non-crystalline In–Ga–Zn oxide with [In]:[Ga]:[Zn] = 2:1:1, Zn atom (bonded to 4 O; 3.48 Å from the defect) at interstitial H (charge +1; as a hydroxyl; nearest metals Zn at 2.5 Å, In at 2.5 Å, In at 2.6 Å, Ga at 2.7 Å and In at 3.1 Å) by LAK on r²SCAN geometries (remark: such values missed their lab check; a learned potential made the glass) => ⁶⁷Zn quadrupolar coupling constant C_Q -24.7 MHz
gaseous NHMe⁺, singlet, rearranged, cation of: methylaminyl radical by ωB97X-D3(BJ) => minimum C-H distance 1.087 Å, d(C–N) 1.272 Å, minimum N-H distance 1.018 Å
non-crystalline InGaZnO4 formed by cooling at 3 kelvin per picosecond, O atom (bonded to 2 In and 1 Ga; 2.75 Å from the defect) at an O vacancy holding one H (charge -1; as H on metal; the missing O was bonded to 2 Ga and 1 Zn; nearest metals Ga at 1.6 Å, Zn at 1.7 Å, Ga at 2.1 Å, Ga at 3.1 Å and Zn at 3.5 Å) by LAK on r²SCAN geometries (remark: such values missed their lab check; a learned potential made the glass; it may ionize in a larger cell; metals trap two of the electrons, and in HSE06 such forms are almost never as stable as charge +1) => ¹⁷O C_Q 5.36 MHz
isolated neutral Ge–La diatomic system, unrestricted formalism, lowest electronic state obtained by scalar-relativistic r²SCAN => twice the total spin projection (2S_z) at 0.7 Å 5, twice the total spin projection (2S_z) at 0.8 Å 1, twice the total spin projection (2S_z) at 0.9 Å 1, twice the total spin projection (2S_z) at 1 Å 1, twice the total spin projection (2S_z) at 1.1 Å 1, twice the total spin projection (2S_z) at 1.2 Å 1
RP Sr2TiO4, pseudomorphic (001) layer, equibiaxial strain +1%, crystal symmetry I4/mmm by LDA (remark: not checked against measurements) => strain energy with respect to the stress-free structure 17.0 meV per formula unit, mean of the two in-plane principal stresses (tension taken as positive) 2.9 GPa
polar o-phase (Pca21) HfO2 (101) film with 8 layers of metal ions and vacuum on both sides, biaxially strained by +1.5%, bare surfaces, polar axis [001] by PBEsol on r²SCAN+rVV10 geometries (remark: not checked against measurements; it may have no barrier to the lower form; only metastable) => difference in vacuum energy level, positively poled face minus negatively poled face -1.94 eV
a free-standing (001) film of 3 cation layers cut from tetragonal (P42/nmc) Hf0.5Zr0.5O2, indexed on a 3.6 × 3.6 × 5.2 Å cell, Hf and Zr in alternate planes, bare by HSE06 on r²SCAN+rVV10 geometries (remark: not checked against measurements; the k-mesh can miss a band edge) => mean electron affinity χ of the two faces, referenced to the bulk conduction band minimum 2.76 eV
the gas-phase reaction Ag(dmp) → Ag + dmp, dmp: 3-dimethylaminopropyl by a collision-limit estimate on ωB97M(2)//PBE0-D3(BJ) (remark: not checked against measurements) => upper limit of log10 k∞ (k∞ in s⁻¹) at 200 °C -2.8, upper limit of log10 k∞ (k∞ in s⁻¹) at 300 °C 0.7, upper limit of log10 k∞ (k∞ in s⁻¹) at 400 °C 3.2
SiCl4(ads) → SiCl3(ads) + Cl(ads) on the Ru(0001) surface by RPBE//rev-vdW-DF2 (remark: not checked against measurements) => surface reaction energy ΔE, each adsorbate in its own cell -2.21 eV
iridium [Fm-3m], Ru solute–vacancy exchange jump into a neighboring Ir site, 2.72 Å hop along (0, 0.5, 0.5) in fractional coordinates by r2SCAN (remark: not checked against measurements; not relaxed in its magnetic state) => migration energy Em 2.67 eV
α-Al2O3 [R-3c], interstitial C, net spin 0 μB at charge +4 and 1 μB at charge +3, in a metastable form at charge +4 by DD-r²SCAN (remark: the same atoms are lower as another defect; an unsure charge correction) => configuration-coordinate difference ΔQ between the q = +4 and q = +3 equilibrium geometries 1.79 amu^½ Å, max. atomic displacement, +4/+3 0.27 Å
TiO2:Al,Cl (rutile, 1 Al_Ti + 1 Cl_O in 8 f.u.), most stable ordering identified (Cm), optimized at zero stress by PBEsol (remark: not checked against measurements) => lowest zone-centre optical mode frequency (24-atom cell, LO–TO splitting neglected) 62 cm^-1, highest optical phonon frequency at q = 0 (24-atom cell, no non-analytical correction) 790 cm^-1
the aqueous cleavage of the Si-N bond of SiF3-N(SiH3)2 (a cluster model of silicon nitride) by HF with H3O⁺, 3 further explicit waters, etchant at 1 mol/L, its parts already together, associative path by ωB97M-V/C-PCM//B3LYP-D4 (remark: this method missed its lab check; the change with temperature is unreliable; ωB97M-V's Si-N barriers are far below those from measured etch rates) => log10 of the Eyring rate constant per bond (s⁻¹) at 80 °C and 1 M preassociated etchant 1.9
a 6-atom Pt cluster on bare TaC(100), lowest form found, unreacted with the surface by PBEsol (remark: the same calculation in r2SCAN+rVV10 missed its lab check) => binding energy per atom relative to isolated adatoms (positive = bound) 0.62 eV, ΔE per atom relative to bulk metal 0.40 eV, energy to split into supported clusters of 4 and 2 atoms 0.79 eV, energy to split into supported clusters of 3 and 3 atoms 0.70 eV
(101) face of alpha-cristobalite SiO2 carrying 4.9 hydroxyls per square nanometre as single silanols, N atom (in C4H14N3Sn; bonded to 2 C and Sn; one of 2 alike) of the adsorbed product of the step O-Sn(NMe2)3* + NH3 → O-Sn(NH2)(NMe2)2* + HNMe2 (earlier: Sn(NMe2)4 binds at O-H and loses NMe2 as HNMe2), adsorbed at a surface density of 0.61 × 10¹⁴ per cm² by r²SCAN ΔSCF on r²SCAN+rVV10 geometries (remark: its lab check passed, but had no case like this; the product may have lower forms) => N 1s core-electron binding energy (CEBE) from the adsorbate-free substrate's vacuum level on a scale anchored to one measured line 404.13 eV
the product complex of the gas-phase protolysis Mo(CH2CHCH2)Cp(CO)2 + HCOOH → Mo(CH2CHCH2)(HCOO)(CO)2 + CpH, singlet by r²SCAN-D4//ωB97X-D3(BJ) (remark: not checked against measurements) => enthalpy relative to the separated reactants at 298 K 43.1 kJ mol⁻¹
pristine Au(111), ordered monolayer of the phosphonic acid C12H27O3P (R-PO(OH)2 → RPO3* + H2, R = dodecyl), packing density 3.92 molecules/nm², 2 per supercell by rev-vdW-DF2 (remark: not checked against measurements; without the herringbone reconstruction) => energy of reaction per attached molecule starting from the unfunctionalised substrate and the gas (negative if downhill) 0.30 eV, energy change per unit area on reaction of the gas with the uncoated surface (negative if energy is released) 1.2 eV/nm², surface work function prior to functionalisation 5.49 eV
non-crystalline Si3N4 with surface concentrations [NH2] = 4.3 nm⁻² and [NH] = 4.3 nm⁻², etch step (*N)3Si(NH2) + HF(g) + H2O(g) → (*N)2SiF(NH2) + *NH + H2O(g) (HF breaking the Si-N back bond, with H2O as the proton's relay), reaction site: Si, initial bonds to N: 1.72, 1.75, 1.77 and 1.77 Å, bond broken: 1.77 Å, cell area: 1.16 nm² by HSE06-D3(BJ)//r²SCAN+rVV10 (remark: not checked against measurements; one patch of a glass that a learned potential made; one site of one small amorphous model; the surface is metastable, as it has a lower form) => total adsorption energy of the two co-adsorbed reactants (negative for exothermic adsorption) -1.31 eV
gas-phase dissociative ionization e⁻ + CoCp(CO)2 → CoCp(CO)⁺ + CO + 2 e⁻ by r²SCAN-D4//ωB97X-D3(BJ) (remark: not checked against measurements; the double hybrid and the other functionals disagree; a ground state's spin is unsure) => thermochemical reaction threshold ΔE(0 K) 9.53 eV
amorphous Ta2O5 with 4.7 OH per nm², MoO2Cl2 adsorbed on a full inhibitor layer of trimethoxy(propyl)silane (bound by Si(nPr)(OMe)3 + H* → SiC5H13O2* + CH4O; 1.6 per nm²), 1.27 nm² cell by rev-vdW-DF2//r²SCAN+rVV10 (remark: not checked against measurements; one patch of a glass that a learned potential made; the slab has a lower form) => non-dissociative adsorption energy (negative if bound) -0.81 eV
rock-salt TiN [Fm-3m], He migration by the interstitial mechanism, path: the lowest for long-range travel by PBEsol (remark: not checked against measurements) => lowest principal component of the activation elastic dipole tensor, transition state minus the orientation average of the ground state (positive if the crystal expands) -8.4 eV, middle principal value of the elastic dipole difference between the transition state and the orientational average of the ground state, positive for expansion 6.4 eV, largest eigenvalue of ΔPij = Pij(saddle) − ⟨Pij(ground state)⟩ averaged over orientations (positive for lattice expansion) 13.6 eV
perovskite-phase CaHfO3, pseudomorphic (111) layer, equibiaxial strain +2%, crystal symmetry P21/c by LDA (remark: not checked against measurements) => strain energy with respect to the stress-free structure 35.1 meV per formula unit, mean of the two in-plane principal stresses (tension taken as positive) 4.4 GPa
interstitial O near the interface of amorphous SiO2 on amorphous InGaZnO4, 1.1 Å into the amorphous InGaZnO4 from interface 2, bonded to 3 In at charge +2, bonded to 1 Ga + 2 Zn at charge -2 by HSE06 (remark: one site in one model; the defect moves or rebonds away from this site; this method missed its lab check) => Fermi level above the amorphous InGaZnO4 VBM at which charge states +1 and 0 have equal formation energy 1.18 eV, energy from the +1/0 transition level up to the amorphous InGaZnO4 CBM 1.44 eV, Fermi level above the amorphous SiO2 VBM at which charge states +1 and 0 have equal formation energy 2.34 eV, energy from the +1/0 transition level up to the amorphous SiO2 CBM 5.13 eV
decomposition of MoOCl4* to MoOCl3* + Cl* over silicon-terminated tetragonal MoSi2(112) with preadsorbed oxygen (12.1 atoms/nm²), surface cell area 1.24 nm² by RPBE//rev-vdW-DF2 (remark: the surface itself rearranges; it may split as it lands; the layer has a lower arrangement that the search missed; may include a further rebuilding of the surface; the products may have a lower form, or attract; the top lies below the separated reactants or products) => transition-state energy relative to the separately adsorbed products -0.24 eV
elemental silicon, substitutional tin adjacent to the hydrogen interstitial (Sn_Si–H_i), charge 0, spin 1/2, about C3v symmetry, nucleus: Si with 4 Si at 2.35 to 2.36 Å, 3.95 Å from the atom with the most spin, mean of 3 alike by r²SCAN on HSE06 geometries (remark: this charge is never the stable one; sensitive to the k-mesh) => spin density integrated over the atom's Voronoi cell 0.024 electrons
wurtzite AlN with Mg and Hf substituting for 12.5% and 12.5% of all cations, respectively, and successively filling neighboring (0001) planes, no applied stress or strain, modeled with an Al36Mg6Hf6N48 cell by r2SCAN (remark: the same calculation in r2SCAN+rVV10 missed its lab check) => kt² 5.5 %
scandium monosilicide [Cmcm], off-stoichiometric, +0.2 at.% Sc by PBEsol + transition-state theory with r²SCAN vibrations (remark: the same calculation in r2SCAN missed its lab check on diffusion in compounds; a lower path may exist) => activation energy for net-transport (not tracer) diffusion of Si along the a axis at 300 °C 3.36 eV, lg D of Si parallel to a at 100 °C, mass-transport diffusivity rather than tracer diffusivity, D in cm² s⁻¹ -47.5, lg D of Si parallel to a at 300 °C, mass-transport diffusivity rather than tracer diffusivity, D in cm² s⁻¹ -31.6, lg D of Si parallel to a at 400 °C, mass-transport diffusivity rather than tracer diffusivity, D in cm² s⁻¹ -27.3
gas-phase dissociation W(CO)5(NCMe) → W(CO)4(NCMe) + CO, NCMe: acetonitrile by PBE0-D3(BJ)//ωB97X-D3(BJ) (remark: not checked against measurements) => bond dissociation energy (BDE) at 0 K 1.92 eV
non-crystalline In–Ga–Zn oxide with [In]:[Ga]:[Zn] = 2:1:2, In atom (neighbours O at 2.05, 2.19, 2.21, 2.31 and 2.49 Å; H at 1.84 Å; nearest metal In at 2.94 Å; 1.84 Å from the defect) at an O vacancy holding one H (charge -1; as H on metal; the missing O was bonded to 2 In and 2 Zn; nearest metals In at 2.2 Å, In at 2.2 Å, Zn at 2.5 Å, Zn at 2.9 Å and Zn at 3.0 Å) by LAK on r²SCAN geometries (remark: such values missed their lab check, which had only other elements; a learned potential made the glass; it may ionize in a larger cell; metals trap two of the electrons, and in HSE06 such forms are almost never as stable as charge +1; includes a lasting rearrangement of the glass) => nuclear quadrupole interaction constant C_Q(¹¹⁵In) -358 MHz, ηQ 0.41
MFM capacitor at V = 0 (film: Pca21 Hf0.5Zr0.5O2 (001), both electrodes: Mo (110)), 8 cation planes thick, ordered alloy, bcc Mo strained to fit the film, abrupt single-domain model, polarization counted from cubic fluorite, with Ta in place of all the outermost cations and 1/2 O added for each outermost cation at its top interface by r²SCAN+rVV10 (remark: not checked against measurements) => polarisation-induced change in mean electron barrier Δφn (both interfaces, up state minus down state) -0.31 eV, up-polarity energy with respect to down polarity -0.48 J/m^2, top-electrode voltage at which both polarization states are equally stable (to first order) 0.49 V
the gas-phase reaction AlMe2Cl(C2H4) → AlMe2Cl + C2H4 by CCSD(T)//PBE0-D3(BJ) (remark: a ligand is only loosely held) => bond dissociation enthalpy at 298 K 34.0 kJ mol⁻¹
H⁻ production by DEA to gas-phase GeHF3 with GeF3 as the neutral fragment by PBE0-D3(BJ)//ωB97X-D3(BJ) (remark: not checked against measurements) => thermochemical reaction threshold ΔE(0 K) 2.89 eV